DFT results

compound & space group & system & functional & remark & defect formation energy [eV] \\
\hline
monoclinic TiCu2Al & P2/m & neutral Al antisite on the Ti site, 36-atom cell, from the pure elements & PET-OMAD-S (machine-learned potential) & - & -0.48 \\
trigonal Hf2Zr2SSe7 & P3m1 & neutral Hf interstitial, 48-atom cell, from the pure elements & r2SCAN+D3(BJ) & - & -0.82 \\
monoclinic Ca3CuRhO6 & C2/c & neutral Rh antisite on the Ca site (site 2 of 2), 44-atom cell, from the pure elements & DFT (PBEsol) & - & 6.31 \\
Pt2Cu & P3m1 & neutral Pt vacancy (site 1 of 4), 36-atom cell, Pt-rich & r2SCAN meta-GGA & - & 1.36 \\
Y2Cu3GaGe4 & P-4m2 & neutral Ge-on-Cu antisite (4-fold site), 30-atom cell, from the pure elements & r2SCAN meta-GGA & - & 2.23 \\
Zr3Cr2N5 & C2/m & neutral Cr vacancy, 30-atom cell, from the pure elements & HSE06 hybrid DFT & doubtful: it includes the strain energy of another functional's geometry & 0.06 \\
monoclinic GaAlBP3 & Cm & neutral Li interstitial, 36-atom cell, from the pure elements & DFT (PBEsol) & - & 0.66 \\
orthorhombic CdSiAsP & I2_12_12_1 & neutral P vacancy, 32-atom cell, from the pure elements & SOGGA & doubtful: it includes the strain energy of another functional's geometry & 2.65 \\